Calculated properties

At the LAK on r2SCAN geometries level, a Ga atom (bonded to 5 O; to 6 O without the defect; 3.62 Å from the defect) at an O vacancy (charge +2; the missing O was bonded to 3 Ga; nearest metals Ga at 1.7 Å, Ga at 2.0 Å, Ga at 2.8 Å, Ga at 3.3 Å and Ga at 3.3 Å) in Ga2O3 with an amorphous structure (remark: such values missed their lab check; a learned potential made the glass; includes a lasting rearrangement of the glass) shows a quadrupole coupling C_Q of ⁷¹Ga of -33.9 MHz.
According to r2SCAN with semicore states, a Ga atom (bonded to 4 O at 1.79 to 1.91 Å) in amorphous indium-gallium oxide (1:2 In:Ga) (defect-free, quenched sample 3) (remark: such values missed their lab check; a learned potential made the glass) has a quadrupole coupling C_Q of ⁷¹Ga of -19.8 MHz.
At the LAK on r2SCAN geometries level, a Ga atom (bonded to 4 O; 3.86 Å from the defect) at interstitial H (charge +1; as a hydroxyl; nearest metals Ga at 2.3 Å, Ga at 2.4 Å, Ga at 2.5 Å, Ga at 2.6 Å and Ga at 3.4 Å) in amorphous gallium-zinc oxide (5:1 Ga:Zn) (remark: such values missed their lab check; a learned potential made the glass; includes a lasting rearrangement of the glass) shows a quadrupole coupling C_Q of ⁷¹Ga of 21.7 MHz.
According to r2SCAN, a Ga atom (bonded to 4 O; 3.75 Å from the defect) at an O vacancy (charge +2; the missing O was bonded to 2 Ga and 1 Zn; nearest metals Zn at 2.2 Å, Ga at 2.7 Å, Ga at 3.3 Å, Ga at 3.5 Å and Zn at 3.5 Å) in amorphous gallium-zinc oxide (2:1 Ga:Zn) (remark: such values missed their lab check; a learned potential made the glass) has a quadrupole coupling C_Q of ⁷¹Ga of -13.6 MHz and a field-gradient asymmetry η of 0.84.